First-principles data

crystal & symmetry & functional & width of the fully spin-polarized energy window below the VBM [eV] & energy of the other spin channel's band edge above the conduction band minimum [eV] \\
\hline
MgTi8O16 & P1 & r2SCAN+U & 3.08 & 0.08 \\